Computed values

LDA run on rocksalt SnAs finished: DOS near EF (about ±0.2 eV) = 0.309 states/eV per atom, average electron speed at the Fermi level = 15.21 10⁵ m/s
PBEsol+D3(BJ) run on Al3As2Sb [P3m1], +1% biaxial strain in the (10-10) plane finished: electron effective mass m* = 0.09 m_e
vdW-DF-cx run on TiSe₂, 2D sheet, -3% in-plane biaxial strain finished: DOS near EF (about ±0.2 eV) = 0.325 states/eV per atom, energy relative to the unstrained structure = 15.41 meV atom⁻¹, mean normal membrane stress (tension positive) = -2.477 N/m
PET-OMat-S (machine-learned potential) run on BiSnCuAu [Pmm2] finished: volume = 23.0 Å³ per atom